Within HSE06, B2O9Sb4 [P21, monoclinic] is found to have an electronic permittivity of 2.58, a lowest optical vibration at Γ of 7 cm⁻¹ and a highest vibration at Γ, with the longitudinal shift of 1498 cm⁻¹.

ilmenite-type sodium niobate was studied in r2SCAN, where its electronic permittivity equals 3.75, its lowest optical vibration at Γ equals 166 cm⁻¹, its highest vibration at Γ, with the longitudinal shift equals 812 cm⁻¹ and its mean frequency of the polar vibrations equals 278 cm⁻¹.

Pb4PoTe3 [Pm-3m, cubic] was studied in r2SCAN, where its electronic permittivity equals 26.23.

Within r2SCAN, Ba2Hf5O18Ra4Ti [P-3m1, trigonal] is found to have an electronic permittivity of 4.61, a lowest optical vibration of 61 cm⁻¹ and a highest vibration at Γ, with the longitudinal shift of 786 cm⁻¹.

α-quartz silica [P3221, trigonal] was studied in r2SCAN, where its electronic permittivity equals 2.38, its lowest optical vibration at Γ equals 130 cm⁻¹, its highest vibration at Γ, with the longitudinal shift equals 1243 cm⁻¹ and its mean frequency of the polar vibrations equals 514 cm⁻¹. Experiment gives it an electronic permittivity of 2.4 (α-quartz).

BeCaO4Si [Cc, monoclinic] was studied in r2SCAN, where its electronic permittivity equals 2.83, its lowest optical vibration at Γ equals 115 cm⁻¹ and its highest vibration at Γ, with the longitudinal shift equals 1072 cm⁻¹.

Within HSE06, on the structure from r2SCAN+rVV10, rambergite (manganese sulfide) is found to have an electronic permittivity of 5.08. In the lab, it shows an electronic permittivity of 6 (γ).

Within r2SCANh, GeWO4 [P213] is found to have an electronic permittivity of 3.62, a lowest optical vibration at Γ of 37 cm⁻¹ and a highest vibration at Γ, with the longitudinal shift of 1015 cm⁻¹.

LiNbO2F2 [P21] was studied in r2SCANh, where its electronic permittivity equals 3.49, its lowest optical vibration at Γ equals 93 cm⁻¹ and its highest vibration at Γ, with the longitudinal shift equals 929 cm⁻¹.

Within HSE06, Ge2B2As4O13 [Pba2] is found to have an electronic permittivity of 2.55, a lowest optical vibration at Γ of 11 cm⁻¹ and a highest vibration at Γ, with the longitudinal shift of 1437 cm⁻¹.

PZT 75/25 (Pb4Zr3TiO12) [Cm, monoclinic] was studied in HSE06, where its electronic permittivity equals 5.20, its lowest optical vibration at Γ equals 34 cm⁻¹ and its highest vibration at Γ, with the longitudinal shift equals 745 cm⁻¹.

Ag3Li5O12Ti4 [C2/m, monoclinic] was studied in HSE06, where its electronic permittivity equals 4.97, its lowest optical vibration at Γ equals 61 cm⁻¹ and its highest vibration at Γ, with the longitudinal shift equals 763 cm⁻¹.